DFT results

Task: estimate the rev-vdW-DF2 result for the reaction CH3C(C)CCH2* → CH3CC* + CH2C* on Ru(0001) (remark: not checked against measurements).
Answer: reaction energy with each species adsorbed separately -0.16 eV

Task: estimate the rev-vdW-DF2//r²SCAN+rVV10 result for the reaction H2 → H* + H* on TiN(111) + 1 ML O (next-layer N sites) + 1/3 ML H (on O) (simulation cell cross-section 0.93 nm²) (remark: not checked against measurements).
Answer: reaction energy before product desorption, relative to the separated reactants 1.10 eV

Q: What does rev-vdW-DF2//r²SCAN+rVV10 give for the reaction [C5H9O2]* + MoO2Cl2 → Cl* + [C5H9O2]MoO2Cl at a full inhibitor layer of pivalic acid (bound by tBuCOOH + OH* → C5H9O2* + H2O; 3.6 per nm²), less one molecule per cell, on amorphous Al2O3 with 7.2 OH per nm² (1.11 nm² cell) (remark: not checked against measurements; one patch of a glass that a learned potential made; the slab has a lower form)?
A: The reaction energy from the separated reactants to the separated products is 1.20 eV.

Q: What does rev-vdW-DF2 give for RhCl(CO)2* + AlH2* → Rh(CO)2* + AlH2Cl* on RhAl(110) (Al/Rh termination) (remark: this method puts whole depositions too far uphill)?
A: The reaction energy with each species adsorbed separately is -1.30 eV.

Q: What does optB88-vdW//rev-vdW-DF2 give for the reaction cyclo[CH2CH2CH2CH2CH]* → cyclo[CH2CH2CH2CHCH]* + H* on Si-terminated C49-TiSi2(021) (axes a < c < b) (remark: not checked against measurements)?
A: The reaction energy with each species adsorbed separately is 0.20 eV.

Q: What does PBE0-D3(BJ) on r²SCAN+rVV10 geometries give for the reaction Si-O + HCl → Si-Cl + H-O of one molecule with one Si-O bond in organosilicate glass (SiCOH) with one methyl group to each Si (modelled as Si22C22O33H66) (lowest found in a search over such bonds) (remark: the same calculation in r2SCAN+rVV10 missed its lab check on reaction energies; the glass is a bond-switching model)?
A: The ΔrE relative to the infinitely separated molecule and glass, negative if exoergic is -0.33 eV.

Task: estimate the ωB97M-V//r²SCAN+rVV10 result for the reaction [C2H3O2]* + Ru(EtCp)(NC4H4) → EtCp* + [C2H3O2]Ru(NC4H4) (Ru(EtCp)(NC4H4) = (ethylcyclopentadienyl)(pyrrolyl)ruthenium) at a full inhibitor layer of acetic acid (bound by AcOH + OH* → C2H3O2* + H2O; 3.4 per nm²) on a-SiO2 with an OH site density of 4.1 sites/nm² (simulation cell cross-section 1.45 nm²) (remark: not checked against measurements; one patch of a glass that a learned potential made; the by-product is still bonded; the slab has a lower form).
Answer: reaction energy from separated reactants to an intermediate with the byproduct still bound 1.50 eV

Task: estimate the rev-vdW-DF2//r²SCAN+rVV10 result for the reaction MoO2(acac)2 → MoO2(acac)* + acac* (with further changes of bonds; MoO2(acac)2 = bis(acetylacetonato)dioxomolybdenum) on amorphous MoO3 with 4.1 OH/nm² (model of the native oxide on Mo) (simulation cell cross-section 1.46 nm²) (remark: not checked against measurements; one patch of a glass that a learned potential made).
Answer: reaction energy before product desorption, relative to the separated reactants -1.18 eV

Q: What does r²SCAN on r²SCAN+rVV10 geometries give for the reaction B-N + NH3 → B-NH2 + H-N of one molecule with one B-N bond in sp²-hybridized amorphous BN (lowest among the bonds of this kind examined) (remark: the same calculation in r2SCAN+rVV10 missed its lab check on reaction energies; the glass is a bond-switching model)?
A: The ΔrE relative to the infinitely separated molecule and glass, negative if exoergic is -2.52 eV.

Q: What does optB88-vdW//rev-vdW-DF2 give for the reaction C2H6* → 2 CH3* on Al-terminated Al3Ti(110) (remark: not checked against measurements)?
A: The reaction energy with each species adsorbed separately is 0.46 eV.

Q: What does RPBE//rev-vdW-DF2 give for SiHN(C(CH3)(NCH3))(CH3)* → SiN(C(CH3)(NCH3))(CH3)* + H* on the Si-terminated NiSi2(111) surface (remark: not checked against measurements)?
A: The reaction energy with each species adsorbed separately is -0.19 eV.

Task: estimate the r²SCAN+rVV10//rev-vdW-DF2 result for the reaction Al(CH3)2Cl* + Ti(CH3)Cl3* → Al(CH3)2Cl2* + Ti(CH3)Cl2* on Al-terminated γ-TiAl(110) (remark: this method puts whole depositions too far uphill; the energy of spin polarization is rev-vdW-DF2's; the slab's lower magnetic state isn't used).
Answer: reaction energy with each species adsorbed separately 0.68 eV

Task: estimate the r²SCAN+rVV10//rev-vdW-DF2 result for NH3* dissociation to NH2* + H* at the (0001) surface of cobalt (remark: not checked against measurements).
Answer: reaction energy with each species adsorbed separately -0.19 eV

Q: What does optB88-vdW//rev-vdW-DF2 give for the elementary step C2H2* → 2CH* on silicon-terminated PtSi(011) (indexed with b < a < c) (remark: not checked against measurements; the surface itself rearranges)?
A: The reaction energy with each species adsorbed separately is 1.83 eV.

Task: estimate the RPBE//rev-vdW-DF2 result for the reaction H2O* + I* → HI* + OH* on Al/Ir-terminated IrAl(110) (remark: not checked against measurements).
Answer: reaction energy with each species adsorbed separately 1.37 eV

Task: estimate the optB88-vdW//rev-vdW-DF2 result for Al(CH3)3Cl* + ScCl2* → Al(CH3)2Cl* + Sc(CH3)Cl2* on Al3Sc(111) (Al/Sc termination) (remark: this method puts whole depositions too far uphill; an adsorbate has partly split).
Answer: reaction energy with each species adsorbed separately -0.66 eV